Calculated properties

According to scalar-relativistic r²SCAN, an isolated pair of neutral Ca and W atoms (lowest electronic state found, head-on collision, by centre-of-mass energy) (remark: not checked against measurements; lacks spin-orbit coupling, which matters here) has a distance of closest approach (at 1 eV) of 2.053 Å, a distance of closest approach (at 3 eV) of 1.834 Å, a distance of closest approach (at 10 eV) of 1.580 Å, a distance of closest approach (at 30 eV) of 1.349 Å and a distance of closest approach (at 100 eV) of 1.074 Å. At the scalar-relativistic MP2 level, a free pair of neutral helium and aluminum atoms (lowest electronic state found, head-on collision, by centre-of-mass energy) (remark: not checked against measurements) shows a distance of closest approach (at 1000 eV) of 0.1589 Å and a distance of closest approach (at 3000 eV) of 0.0784 Å. At the scalar-relativistic MP2 level, an isolated pair of neutral Rh and Ta atoms (lowest electronic state found, head-on collision, by centre-of-mass energy) (remark: not checked against measurements; lacks spin-orbit coupling, which matters here; less sure, as one determinant describes the pair poorly) shows a distance of closest approach (at 100 eV) of 1.146 Å. At the scalar-relativistic CCSD(T) level, a free pair of neutral lithium and lead atoms (lowest electronic state found, head-on collision, by centre-of-mass energy) (remark: not checked against measurements; lacks spin-orbit coupling, which matters here) shows a distance of closest approach (at 1 eV) of 1.826 Å, a distance of closest approach (at 3 eV) of 1.661 Å, a distance of closest approach (at 10 eV) of 1.373 Å, a distance of closest approach (at 30 eV) of 1.083 Å and a distance of closest approach (at 100 eV) of 0.800 Å. At the scalar-relativistic LDA level, a free pair of neutral chromium and gold atoms (lowest electronic state found, head-on collision, by centre-of-mass energy) (remark: not checked against measurements) shows a distance of closest approach (at 1000 eV) of 0.646 Å and a distance of closest approach (at 3000 eV) of 0.4651 Å. At the scalar-relativistic Hartree-Fock level, a free pair of neutral cesium and tantalum atoms (lowest electronic state found, head-on collision, by centre-of-mass energy) (remark: not checked against measurements) shows a distance of closest approach (at 300 eV) of 1.021 Å, a distance of closest approach (at 1000 eV) of 0.756 Å and a distance of closest approach (at 3000 eV) of 0.556 Å. According to scalar-relativistic Hartree-Fock, a free pair of neutral scandium and iridium atoms (lowest electronic state found, head-on collision, by centre-of-mass energy) (remark: not checked against measurements; lacks spin-orbit coupling, which matters here) has a distance of closest approach (at 3 eV) of 1.734 Å, a distance of closest approach (at 10 eV) of 1.512 Å, a distance of closest approach (at 30 eV) of 1.310 Å and a distance of closest approach (at 100 eV) of 1.068 Å. At the scalar-relativistic CCSD(T) level, a free pair of neutral magnesium and selenium atoms (lowest electronic state found, head-on collision, by centre-of-mass energy) (remark: not checked against measurements) shows a distance of closest approach (at 1 eV) of 1.782 Å, a distance of closest approach (at 3 eV) of 1.678 Å, a distance of closest approach (at 10 eV) of 1.476 Å, a distance of closest approach (at 30 eV) of 1.210 Å, a distance of closest approach (at 100 eV) of 0.910 Å and a distance of closest approach (at 300 eV) of 0.689 Å. According to scalar-relativistic r²SCAN, a free pair of neutral ruthenium and palladium atoms (lowest electronic state found, head-on collision, by centre-of-mass energy) (remark: not checked against measurements) has a distance of closest approach (at 1000 eV) of 0.693 Å and a distance of closest approach (at 3000 eV) of 0.4944 Å. At the scalar-relativistic LDA level, an isolated pair of neutral Ti and Rh atoms (lowest electronic state found, head-on collision, by centre-of-mass energy) (remark: not checked against measurements) shows a distance of closest approach (at 1000 eV) of 0.590 Å and a distance of closest approach (at 3000 eV) of 0.4063 Å. At the scalar-relativistic MP2 level, an isolated pair of neutral Rb and Sr atoms (lowest electronic state found, head-on collision, by centre-of-mass energy) (remark: not checked against measurements) shows a distance of closest approach (at 1 eV) of 3.133 Å, a distance of closest approach (at 3 eV) of 2.514 Å, a distance of closest approach (at 10 eV) of 1.959 Å, a distance of closest approach (at 30 eV) of 1.575 Å, a distance of closest approach (at 100 eV) of 1.205 Å and a distance of closest approach (at 300 eV) of 0.901 Å. At the scalar-relativistic ωB97M-V level, a free pair of neutral aluminum and gold atoms (lowest electronic state found, head-on collision, by centre-of-mass energy) (remark: not checked against measurements) shows a distance of closest approach (at 1 eV) of 1.757 Å, a distance of closest approach (at 3 eV) of 1.679 Å, a distance of closest approach (at 10 eV) of 1.515 Å, a distance of closest approach (at 30 eV) of 1.304 Å, a distance of closest approach (at 100 eV) of 1.046 Å and a distance of closest approach (at 300 eV) of 0.805 Å. At the scalar-relativistic Hartree-Fock level, a free pair of neutral titanium and mercury atoms (lowest electronic state found, head-on collision, by centre-of-mass energy) (remark: not checked against measurements) shows a distance of closest approach (at 3 eV) of 2.182 Å, a distance of closest approach (at 10 eV) of 1.796 Å, a distance of closest approach (at 30 eV) of 1.464 Å, a distance of closest approach (at 100 eV) of 1.134 Å, a distance of closest approach (at 300 eV) of 0.880 Å and a distance of closest approach (at 1000 eV) of 0.647 Å. According to scalar-relativistic MP2, a free pair of neutral fluorine and bismuth atoms (lowest electronic state found, head-on collision, by centre-of-mass energy) (remark: not checked against measurements) has a distance of closest approach (at 300 eV) of 0.750 Å, a distance of closest approach (at 1000 eV) of 0.527 Å and a distance of closest approach (at 3000 eV) of 0.3575 Å. According to scalar-relativistic ωB97M-V, a free pair of neutral cobalt and palladium atoms (lowest electronic state found, head-on collision, by centre-of-mass energy) (remark: not checked against measurements) has a distance of closest approach (at 1 eV) of 1.825 Å, a distance of closest approach (at 3 eV) of 1.715 Å, a distance of closest approach (at 10 eV) of 1.519 Å, a distance of closest approach (at 30 eV) of 1.296 Å, a distance of closest approach (at 100 eV) of 1.040 Å and a distance of closest approach (at 300 eV) of 0.814 Å. At the scalar-relativistic PBE0 level, an isolated pair of neutral Li and Kr atoms (lowest electronic state found, head-on collision, by centre-of-mass energy) (remark: not checked against measurements) shows a distance of closest approach (at 1 eV) of 1.955 Å, a distance of closest approach (at 3 eV) of 1.659 Å, a distance of closest approach (at 10 eV) of 1.341 Å, a distance of closest approach (at 30 eV) of 1.037 Å, a distance of closest approach (at 100 eV) of 0.709 Å and a distance of closest approach (at 300 eV) of 0.4882 Å. According to scalar-relativistic ωB97M-V, a free pair of neutral rubidium and rhenium atoms (lowest electronic state found, head-on collision, by centre-of-mass energy) (remark: not checked against measurements; lacks spin-orbit coupling, which matters here) has a distance of closest approach (at 1 eV) of 2.443 Å, a distance of closest approach (at 3 eV) of 2.111 Å, a distance of closest approach (at 10 eV) of 1.754 Å, a distance of closest approach (at 30 eV) of 1.484 Å and a distance of closest approach (at 100 eV) of 1.189 Å. At the scalar-relativistic CCSD(T) level, a free pair of neutral lutetium and platinum atoms (lowest electronic state found, head-on collision, by centre-of-mass energy) (remark: not checked against measurements) shows a distance of closest approach (at 300 eV) of 0.984 Å. According to scalar-relativistic r²SCAN, a free pair of neutral argon and lutetium atoms (lowest electronic state found, head-on collision, by centre-of-mass energy) (remark: not checked against measurements) has a distance of closest approach (at 1000 eV) of 0.589 Å and a distance of closest approach (at 3000 eV) of 0.4189 Å. At the scalar-relativistic CCSD(T) level, an isolated pair of neutral Se and W atoms (lowest electronic state found, head-on collision, by centre-of-mass energy) (remark: not checked against measurements) shows a distance of closest approach (at 1000 eV) of 0.673 Å. According to scalar-relativistic PBE0, an isolated pair of neutral Be and Ga atoms (lowest electronic state found, head-on collision, by centre-of-mass energy) (remark: not checked against measurements) has a distance of closest approach (at 1000 eV) of 0.3023 Å and a distance of closest approach (at 3000 eV) of 0.1835 Å. According to scalar-relativistic ωB97M-V, a free pair of neutral carbon and palladium atoms (lowest electronic state found, head-on collision, by centre-of-mass energy) (remark: not checked against measurements) has a distance of closest approach (at 1000 eV) of 0.4087 Å and a distance of closest approach (at 3000 eV) of 0.2636 Å. According to scalar-relativistic MP2, a free pair of neutral niobium and rhodium atoms (lowest electronic state found, head-on collision, by centre-of-mass energy) (remark: not checked against measurements; less sure, as one determinant describes the pair poorly; far from CCSD(T), as second order isn't enough) has a distance of closest approach (at 1 eV) of 1.587 Å and a distance of closest approach (at 3 eV) of 1.552 Å. At the scalar-relativistic r²SCAN level, a free pair of neutral tantalum and bismuth atoms (lowest electronic state found, head-on collision, by centre-of-mass energy) (remark: not checked against measurements) shows a distance of closest approach (at 300 eV) of 1.037 Å, a distance of closest approach (at 1000 eV) of 0.786 Å and a distance of closest approach (at 3000 eV) of 0.592 Å. At the scalar-relativistic ωB97M-V level, a free pair of neutral argon and bismuth atoms (lowest electronic state found, head-on collision, by centre-of-mass energy) (remark: not checked against measurements) shows a distance of closest approach (at 300 eV) of 0.892 Å, a distance of closest approach (at 1000 eV) of 0.638 Å and a distance of closest approach (at 3000 eV) of 0.4446 Å. At the scalar-relativistic MP2 level, a free pair of neutral hydrogen and rubidium atoms (lowest electronic state found, head-on collision, by centre-of-mass energy) (remark: not checked against measurements) shows a distance of closest approach (at 1 eV) of 1.539 Å, a distance of closest approach (at 3 eV) of 1.363 Å, a distance of closest approach (at 10 eV) of 1.057 Å, a distance of closest approach (at 100 eV) of 0.506 Å, a distance of closest approach (at 300 eV) of 0.3131 Å and a distance of closest approach (at 1000 eV) of 0.175 Å. According to scalar-relativistic PBE0, a free pair of neutral magnesium and silicon atoms (lowest electronic state found, head-on collision, by centre-of-mass energy) (remark: not checked against measurements) has a distance of closest approach (at 1 eV) of 1.914 Å, a distance of closest approach (at 3 eV) of 1.759 Å, a distance of closest approach (at 10 eV) of 1.476 Å, a distance of closest approach (at 30 eV) of 1.123 Å, a distance of closest approach (at 100 eV) of 0.808 Å and a distance of closest approach (at 300 eV) of 0.592 Å. According to scalar-relativistic Hartree-Fock, a free pair of neutral helium and argon atoms (lowest electronic state found, head-on collision, by centre-of-mass energy) (remark: the same calculation in r2SCAN missed its lab check on noble gases' repulsion below 80 eV) has a distance of closest approach (at 1000 eV) of 0.1907 Å and a distance of closest approach (at 3000 eV) of 0.0963 Å. According to scalar-relativistic ωB97M-V, a free pair of neutral phosphorus and rubidium atoms (lowest electronic state found, head-on collision, by centre-of-mass energy) (remark: not checked against measurements) has a distance of closest approach (at 1 eV) of 2.149 Å, a distance of closest approach (at 3 eV) of 1.900 Å, a distance of closest approach (at 10 eV) of 1.603 Å, a distance of closest approach (at 30 eV) of 1.335 Å, a distance of closest approach (at 100 eV) of 1.041 Å and a distance of closest approach (at 300 eV) of 0.760 Å. At the scalar-relativistic LDA level, a free pair of neutral germanium and platinum atoms (lowest electronic state found, head-on collision, by centre-of-mass energy) (remark: not checked against measurements) shows a distance of closest approach (at 1000 eV) of 0.673 Å and a distance of closest approach (at 3000 eV) of 0.4982 Å. At the scalar-relativistic PBE0 level, a free pair of neutral sodium and chlorine atoms (lowest electronic state found, head-on collision, by centre-of-mass energy) (remark: not checked against measurements) shows a distance of closest approach (at 1 eV) of 1.648 Å, a distance of closest approach (at 3 eV) of 1.570 Å, a distance of closest approach (at 10 eV) of 1.394 Å, a distance of closest approach (at 30 eV) of 1.121 Å, a distance of closest approach (at 100 eV) of 0.811 Å and a distance of closest approach (at 300 eV) of 0.595 Å. According to scalar-relativistic PBE0, a free pair of neutral iron and copper atoms (lowest electronic state found, head-on collision, by centre-of-mass energy) (remark: not checked against measurements) has a distance of closest approach (at 1 eV) of 1.774 Å, a distance of closest approach (at 3 eV) of 1.642 Å, a distance of closest approach (at 10 eV) of 1.428 Å, a distance of closest approach (at 30 eV) of 1.200 Å, a distance of closest approach (at 100 eV) of 0.947 Å and a distance of closest approach (at 300 eV) of 0.727 Å.